* single S-for-Pt substitution 1.0 Å under the terminating Si plane of PtSi(011), lattice constants ordered b < a < c, sulfur displaced from the site upon relaxation: BEEF-vdW on rescaled rev-vdW-DF2 geometries (remark: the same calculation in rev-vdW-DF2 missed its lab check on pure metals) substitution energy (S taken from gaseous H2S minus H2, Pt returned to solid Pt) 0.36 eV, segregation energy (from the like site 4.0 Å deep, negative if this site is favored) -2.60 eV
* gaseous SiMe4, name: tetramethylsilane: ωB97M-V without VV10//ωB97X-D3(BJ) dipole moment 0.00 D